Calculated properties

| formula | space group | case | theory | remark | result |
|---|---|---|---|---|---|
| calcium magnesium silicide | P4/nmm | - | HSE06 | doubtful: it includes the strain energy of another functional's geometry | energy of formation -0.44 eV/atom |
| wurtzite beryllium monosulfide | - | under biaxial strain of -1% in the (0001) plane | PBEsol | - | lowest optical phonon at the zone centre (negative if imaginary) 156.2 cm⁻¹; mean lattice thermal conductivity at 300 K 165.1 W/(m K); lattice thermal conductivity across the c axis at 300 K 172.3 W/(m K); lattice thermal conductivity along the c axis at 300 K 150.6 W/(m K); mean lattice thermal conductivity at 300 K with a single isotope of each element 182.0 W/(m K) |
| intermetallic Mo5RuAgAl | Pmm2 | - | PET-OMat-S (machine-learned potential) | - | volume 15.5 Å³/atom |
| Cd6ZnSe3Te4 | R3m | - | PBEsol | - | energy of formation -0.45 eV/atom |
| intermetallic LaNiZnGa2 | I-4m2 | - | r²SCAN | - | calculated band gap 0.00 eV |
| cerium iron cobalt phosphide (CeFeCoP2) | I-4m2 | - | PBEsol | doubtful | density of states within about 0.4 eV of the Fermi level 1.728 states/eV per atom; highest zone-centre vibration of the computed cell 413.4 cm⁻¹ |
| InAl4P3As2 | I-4m2 | - | PBEsol | without LO-TO splitting | top optical phonon 439 cm-1 |
| MgZn2C3N6 | C2/m | - | LDA | - | mean electronic relative permittivity 4.377; long-wavelength refractive index (mean over directions) 2.092 |
| intermetallic AuSn2 | Pnnm | under biaxial strain of +3% in the (010) plane | rev-vdW-DF2 | - | density of states within about 0.2 eV of the Fermi level 0.469 states/eV per atom; energy relative to the unstrained cell 5.805 meV/atom; mean in-plane stress, positive in tension 0.308 GPa |
| intermetallic ZnLa2 | P4/mmm | - | r²SCAN+D3(BJ) | - | energy of formation -0.21 eV/atom |
| Zn2Mg2SeTe3 | R3m | - | PET-OMat-S (machine-learned potential) | - | bulk modulus 40 GPa |
| intermetallic ZrIrPdAl | F-43m | - | HSE03 | - | calculated band gap 0.00 eV |
| intermetallic Mg4Cu3AgAl4 | P2/m | - | EAM (force field) | - | shear modulus (Hill average) 26.09 GPa; Young's modulus (Hill average) 70.86 GPa; highest zone-centre vibration of the computed cell 357.9 cm⁻¹; energy of mixing from MgCuAl and MgAgAl in the Imma structure 0.326 meV/atom; Poisson's ratio (Hill average) 0.358; longitudinal speed of sound in a polycrystal 5.408 km/s |
| Hf2Ag | I4/mmm | - | HISS | - | calculated band gap 0.00 eV |
| In2S2Se | Cc | - | r²SCAN | - | mean electron mass 0.21 m_e |
| SrIrNiP2 | I-4m2 | - | r²SCAN | - | resistivity times mean free path, ρλ (along c) 23.14 10⁻¹⁶ Ω m² |